Simulation summary

According to r2SCAN+U+rVV10, lithium cerium manganese chloride (Li2CeMnCl8) (No. 10) has a theoretical energy band gap of an isolated layer of 0.42 eV and a theoretical smallest monolayer direct gap within a single spin channel of 0.42 eV.
According to HSE06, CrPS4 (No. 12) has a theoretical energy band gap of an isolated layer of 0.75 eV.
At the HSE06 level, cadmium manganese chloride (Cd3MnCl8) (No. 166) shows a theoretical energy band gap of an isolated layer of 4.77 eV.
At the r2SCAN+rVV10 level, Ge2O3(SO4) (Pmn21) shows a theoretical energy band gap of an isolated layer of 4.29 eV.
At the r2SCAN+rVV10 level, Ra(OH)At·4H2O (No. 2) shows a theoretical energy band gap of an isolated layer of 4.01 eV, a theoretical monolayer direct band gap of 4.02 eV and a theoretical monolayer band gap with spin-orbit coupling of 3.35 eV.
According to HSE06, C4H5CdN2O4P (No. 14) has a theoretical energy band gap of an isolated layer of 4.39 eV.
At the r2SCAN+rVV10 level, cobalt platinum telluride (Co2PtTe6) (No. 162) shows a theoretical energy band gap of an isolated layer of 0.00 eV.
According to HSE06, KGeF3 (P21/m) has a theoretical energy band gap of an isolated layer of 5.70 eV.
At the HSE06 level, SnSeS (No. 12) shows a theoretical energy band gap of an isolated layer of 1.71 eV.
According to r2SCAN+U+rVV10, neptunium vanadium chloride (Np2VCl8) (No. 12) has a theoretical energy band gap of an isolated layer of 1.76 eV, a theoretical smallest monolayer direct gap within a single spin channel of 1.80 eV and a theoretical monolayer band gap with spin-orbit coupling of 1.62 eV.
At the r2SCAN+rVV10 level, VP2Se6 (No. 146) shows a theoretical energy band gap of an isolated layer of 0.00 eV and a theoretical monolayer band gap in one spin channel of 1.80 eV.
According to HSE06, tin niobium telluride (SnNb2Te4) (No. 14) has a theoretical energy band gap of an isolated layer of 0.58 eV.
According to HSE06, C5H8NO8PSr2 (No. 2) has a theoretical energy band gap of an isolated layer of 5.88 eV.
At the HSE06 level, C12H10CoN8 (No. 2) shows a theoretical energy band gap of an isolated layer of 2.80 eV.
At the HSE06 level, NiPt3O8 (R-3m) shows a theoretical energy band gap of an isolated layer of 2.30 eV.
At the HSE06 level, beryllium selenide (BeSe) (No. 129) shows a theoretical energy band gap of an isolated layer of 3.91 eV.
According to HSE06, YOCl (No. 166) has a theoretical energy band gap of an isolated layer of 5.90 eV.
At the r2SCAN+rVV10 level, C10H14Cu2I2N4Se2 (No. 14) shows a theoretical energy band gap of an isolated layer of 2.51 eV, a theoretical monolayer direct band gap of 2.52 eV and a theoretical monolayer band gap with spin-orbit coupling of 2.45 eV.
According to HSE06, lead oxide (PbO) (No. 63) has a theoretical energy band gap of an isolated layer of 3.28 eV.
At the HSE06 level, CeSe2I2 (No. 12) shows a theoretical energy band gap of an isolated layer of 1.61 eV.
At the HSE06 level, GaSiTe (No. 166) shows a theoretical energy band gap of an isolated layer of 2.02 eV.
According to HSE06, YBiOSe2 (No. 129) has a theoretical energy band gap of an isolated layer of 1.29 eV.
According to HSE06, P2O3 (No. 4) (layer: kind 1 of 2) has a theoretical energy band gap of an isolated layer of 5.37 eV.
At the HSE06 level, AuPS2 (No. 6) shows a theoretical energy band gap of an isolated layer of 1.68 eV.
According to r2SCAN+rVV10, cadmium tin chloride (CdSn2Cl6) (No. 12) has a theoretical energy band gap of an isolated layer of 3.46 eV, a theoretical monolayer direct band gap of 3.47 eV and a theoretical monolayer band gap with spin-orbit coupling of 3.41 eV.
At the r2SCAN+rVV10 level, silver cadmium bromide (AgCd3Br8) (No. 12) shows a theoretical energy band gap of an isolated layer of 0.12 eV and a theoretical monolayer direct band gap of 0.13 eV.
At the HSE06 level, Cu2HfTe3 (P21/m) shows a theoretical energy band gap of an isolated layer of 0.57 eV.
At the HSE06 level, Sb3AsTe6 (No. 11) shows a theoretical energy band gap of an isolated layer of 0.55 eV.
According to r2SCAN+rVV10, zirconium telluride (ZrTe2) (No. 186) has a theoretical energy band gap of an isolated layer of 0.00 eV.
According to r2SCAN+rVV10, ordered Sr1.5Ca0.5Pd (No. 12) has a theoretical energy band gap of an isolated layer of 0.00 eV.
At the HSE06 level, TaTe4I (P-1) shows a theoretical energy band gap of an isolated layer of 0.91 eV.
According to HSE06, tantalum vanadium selenide (Ta2VSe6) (No. 12) has a theoretical energy band gap of an isolated layer of 0.64 eV.